{"compound": "MnZn4Sn", "space_group": "R3m, rhombohedral", "method": "BEEF-vdW", "remark": "doubtful: it includes the strain energy of another functional's geometry", "energy of formation [eV per atom]": 0.18}
{"compound": "LaBi2", "space_group": "Cmcm, orthorhombic", "method": "SevenNet-l3i5 (machine-learned potential)", "energy of formation [eV per atom]": -0.76}
{"compound": "TaW3S7Te", "space_group": "P3m1, trigonal", "method": "r2SCAN+D3(BJ)", "energy of formation [eV per atom]": -0.92}
{"compound": "Hf6Al2C", "space_group": "Fm-3m", "method": "PBEsol", "energy of formation [eV per atom]": -0.35}
{"compound": "Au3InSbBi", "space_group": "P2_1/m, monoclinic", "method": "rMS-RPBEl", "remark": "doubtful: it includes the strain energy of another functional's geometry", "energy of formation [eV per atom]": -0.09}
{"compound": "ErZrBi", "space_group": "P4/nmm, tetragonal", "method": "r²SCAN", "energy of formation [eV per atom]": -0.62}
{"compound": "Ru2Ni3Ag3", "space_group": "Pmm2", "method": "SevenNet-l3i5 (machine-learned potential)", "energy of formation [eV per atom]": 0.45}
{"compound": "Ru2Co2Cu2AlGa", "space_group": "P4mm, tetragonal", "method": "LDA", "remark": "doubtful: it includes the strain energy of another functional's geometry", "energy of formation [eV per atom]": -0.02}
{"compound": "Mg2Cd2TeSe3", "space_group": "Cm, monoclinic", "method": "PBEsol", "energy of formation [eV per atom]": -0.81}
{"compound": "La2W2C3", "space_group": "C2/m", "method": "SCAN", "remark": "doubtful: it includes the strain energy of another functional's geometry", "energy of formation [eV per atom]": -0.22}
{"compound": "RuPd4PtSi3", "space_group": "Amm2", "method": "MACE-MPA-0 (machine-learned potential)", "energy of formation [eV per atom]": -0.61}
{"compound": "Ti5In3", "space_group": "Cmmm, orthorhombic", "method": "PBEsol", "energy of formation [eV per atom]": -0.16}
{"compound": "NbAu6Zn", "space_group": "P4/mmm", "method": "HSE06", "energy of formation [eV per atom]": -0.01}
{"compound": "Hf2Co3Zn", "space_group": "P-3m1", "method": "SevenNet-0 (machine-learned potential)", "energy of formation [eV per atom]": -0.36}
{"compound": "LuCo", "space_group": "Pm-3m, cubic", "method": "r²SCAN", "energy of formation [eV per atom]": -0.22}
{"compound": "Sc4Se", "space_group": "Cmce", "method": "TM", "energy of formation [eV per atom]": -0.51}
{"compound": "Y2Rh6Al3B", "space_group": "P-6m2, hexagonal", "method": "LDA", "remark": "doubtful: it includes the strain energy of another functional's geometry", "energy of formation [eV per atom]": -0.79}
{"compound": "NiO", "space_group": "Fm-3m, cubic", "system": "moments aligned ferromagnetically", "method": "r²SCAN", "remark": "doubtful: it includes the strain energy of another functional's geometry", "energy of formation [eV per atom]": -1.10, "lab value": "NiO (Fm-3m): formation enthalpy = -239.7 kJ/mol, or -1.242 eV/atom (298.15 K)"}
{"compound": "Er2NO", "space_group": "R-3m, rhombohedral", "method": "SevenNet-l3i5 (machine-learned potential)", "remark": "not the ground state", "energy of formation [eV per atom]": -2.42}
{"compound": "Sc5Ir6Al", "space_group": "Immm, orthorhombic", "method": "r²SCAN", "energy of formation [eV per atom]": -1.11}
{"compound": "Ag3AuS2", "space_group": "R32, rhombohedral", "method": "r²SCAN", "energy of formation [eV per atom]": -0.12}
{"compound": "Au3BiTe4", "space_group": "C2/m", "method": "MS-B86bl", "remark": "doubtful: it includes the strain energy of another functional's geometry", "energy of formation [eV per atom]": -0.11}
{"compound": "SnMo3S2Se4Te2", "space_group": "P3m1", "method": "GAM", "remark": "doubtful: it includes the strain energy of another functional's geometry", "energy of formation [eV per atom]": -0.16}
{"compound": "SrBi2S4", "space_group": "R3m, rhombohedral", "method": "MACE-MPA-0+D3(BJ) (machine-learned potential)", "energy of formation [eV per atom]": -0.81}
{"compound": "SmSb2O4Cl", "space_group": "P4/mmm, tetragonal", "method": "r²SCAN", "energy of formation [eV per atom]": -2.06}
{"compound": "BaMgZn2", "space_group": "R3m, rhombohedral", "method": "r2SCAN+SOC", "energy of formation [eV per atom]": -0.15}
{"compound": "Ti2Rh2MgZn", "space_group": "C2/m, monoclinic", "method": "SCAN+rVV10", "remark": "doubtful: it includes the strain energy of another functional's geometry", "energy of formation [eV per atom]": -0.63}
{"compound": "Rb2TiBr4I2", "space_group": "C2/m, monoclinic", "method": "AM05", "remark": "doubtful: it includes the strain energy of another functional's geometry", "energy of formation [eV per atom]": -1.40}
{"compound": "CoPdSe3", "space_group": "R3c, rhombohedral", "method": "TM", "remark": "doubtful: it includes the strain energy of another functional's geometry", "energy of formation [eV per atom]": -0.24}
{"compound": "CaAgCl4", "space_group": "I4/mcm, tetragonal", "method": "r²SCAN", "energy of formation [eV per atom]": -1.58}
{"compound": "Sc4AuNi2Zn", "space_group": "R-3m, rhombohedral", "method": "r²SCAN", "energy of formation [eV per atom]": -0.54}
{"compound": "PbGeBr4", "space_group": "C2, monoclinic", "method": "optB88-vdW", "remark": "doubtful: it includes the strain energy of another functional's geometry", "energy of formation [eV per atom]": -1.02}